DFT results

α-phase Ga2O3 (space group R-3c) with 6.25% of the Ga atoms replaced by Zr (2.6×10²¹ cm⁻³), periodic neutral impurities, r2SCAN lattice of the undoped host, spin-orbit coupling neglected by LAK on r2SCAN geometries (remark: not checked against measurements; dopant states pin the Fermi level, so the carrier count is an estimate) → band centre of the second-lowest Zr d impurity band in the conduction band above the VBM 5.91 eV, E_min − E_VBM of the second-lowest Zr d level in the conduction band 5.82 eV, top of the second-lowest Zr d level in the conduction band above the valence band edge 6.10 eV, filling of the second-lowest zirconium d level in the conduction band 0.0 %, Zr character of the second-lowest Zr d resonance in the conduction band 74 %
Zr-substituted GaN (P63mc, Ga-site dopant fraction 1.39%, dopant density 6.1×10²⁰ cm⁻³), periodic neutral impurities, r2SCAN lattice of the undoped host, spin-orbit coupling neglected by TASK on r2SCAN geometries (remark: not checked against measurements) → band centre of the second-lowest Zr d impurity band in the conduction band above the VBM 5.24 eV, E_min − E_VBM of the second-lowest Zr d level in the conduction band 5.00 eV, top of the second-lowest Zr d level in the conduction band above the valence band edge 5.47 eV, filling of the second-lowest zirconium d level in the conduction band 0.0 %, Zr character of the second-lowest Zr d resonance in the conduction band 35 %